1. SrCoGe2O6 [C2/c], (001) surface, 10.5 Å film: r2SCAN+rVV10 net magnetization 0.30 μ_B/atom
2. La-Rh-Pt-Al compound LaRhPtAl2 [P4/nmm, No. 129], (100) slab, 8.7 Å thick layer: r2SCAN+rVV10 DOS within ~0.2 eV of E_F 0.662 states/eV per atom
3. GaAlSb2 [I-42d]: PET-OMAD-S+D3(BJ) (machine-learned potential) (remark: without LO-TO splitting) highest optical phonon frequency at Γ 329 cm⁻¹
4. ordered Hf0.4Zr0.2Ti0.4S2 [C2/m, No. 12], 2D form, 1 layer thick: HSE06+D3(BJ) VBM depth below vacuum 6.75 eV
5. Cd2Zn2S3Se [Fmm2], Cl substituting for S (site 2 of 2), 1 in 12: GGA-PBEsol energy of substitution 0.93 eV
6. Ag-Ga-Al compound Ag3Ga2Al6 [R-3m, No. 166], Pb_Al center (next to 9 Al and 3 Ga), 1/24 substitution: r2SCAN+SOC (remark: doubtful) DOS within ~0.4 eV of E_F 0.315 states/eV per atom
7. Mg-La-Al compound MgLa3Al, (001)-oriented slab, ~11 Å slab cut parallel to the {110} planes of the tetragonal parent structure: GGA-PBEsol DOS within ~0.2 eV of E_F 1.060 states/eV per atom
8. scandium aluminum nitride ScAl5N6 [P31m, No. 157], (10-10) slab, 4.8 Å thick layer: HISS conduction band minimum below the vacuum level 2.73 eV
9. CrMoAs2 [Pmc21], (110) surface, 14.5 Å film: GGA-PBEsol (remark: doubtful) calculated band gap E_g 0.00 eV
10. Fe6Pt3PdNi2 [P4/mmm], Cr substituting for Fe (site 1 of 3), 16.7% Cr: GGA-PBEsol DOS within ~0.4 eV of E_F 0.900 states/eV per atom, near-E_F spin polarization -28.36 %, total spin magnetic moment of the cell 16.38 Bohr magnetons, maximum local spin moment 2.866 Bohr magnetons
11. Pt3S4Te2 [C2/m]: GGA-PBEsol DOS within ~0.2 eV of E_F 0.251 states/eV per atom, polycrystalline shear modulus in the Voigt-Reuss-Hill approximation 31.47 GPa, Hill-averaged Young's modulus 78.34 GPa, Poisson's ratio (Voigt–Reuss–Hill average) 0.245, longitudinal sound velocity v_l (polycrystalline) 3.263 km s⁻¹, speed of sound (shear waves, polycrystal) 1.897 km s⁻¹
12. Ba-Pt-Al compound BaPtAl6 [P4/mmm, No. 123], Pt_i⁰ center, 32-atom supercell, elemental reference states: LDA (remark: doubtful: it includes the strain energy of another functional's geometry) ΔE_f -1.12 eV